Computed values

| crystal | symmetry | system | functional | remark | result |
|---|---|---|---|---|---|
| Li6NBr3 | Ibca | N on Br's site, site 8e at 0 0.25 0.14, in the growth that favours it most | r²SCAN with HSE06 band edges | further charges may be stable | formation energy with Fermi level in mid gap 2.83 eV |
| Ba2Bi2O2S3 | C2/m | (001) surface, ending in half a plane of S over Bi, from the bulk band edges | r²SCAN+rVV10 | - | electron affinity 3.37 eV |
| stibnite Sb2S3 | Pnma | Cr on Sb's site, site 4c at 0.35 0.25 0.96 | HSE06 | - | zero phonon line (hole capture at charge -1) 1.09 eV; relaxation energy (hole capture at charge -1) 0.62 eV; mean phonon energy (hole capture at charge -1) 28 meV; lower bound on the Huang Rhys factor (hole capture at charge -1) 22.2; classical barrier to nonradiative capture (hole capture at charge -1) 0.09 eV; emission peak if radiative (hole capture at charge -1) 0.47 eV |
| olivine-type Mg$_2$SnS$_4$ | - | Cr$_{Sn}$, growth conditions giving the lowest defect formation energy | r²SCAN with HSE06 band edges | - | formation energy with Fermi level in mid gap 1.28 eV |
| Cs2Au2SnS4 | Fddd | (001) surface, ending in CsAu over 2 S, from the bulk band edges | r²SCAN+rVV10 | - | electron affinity 2.88 eV |
| Ba-In-Sn compound Ba$_2$In$_3$Sn | No. 8 | (100)-oriented surface, terminated by half a layer of Ba over Ba and In | r²SCAN | - | work function 2.08 eV |
| Sr$_3$Si$_{0.375}$Ge$_{0.625}$O | No. 62 | randomly substituted solid solution | r²SCAN+rVV10 | - | mixing energy 0.0 meV/atom; interaction parameter 0.000 eV per shared site; density 4.38 g/cm³; volume above Vegard's law 0.0 % |
| α-Hf(HPO$_4$)$_2$·H$_2$O | - | self-localized electron | r²SCAN+rVV10 | - | trapping energy 0.97 eV; level below conduction band 2.17 eV; distortion energy 1.20 eV; hopping barrier 0.31 eV |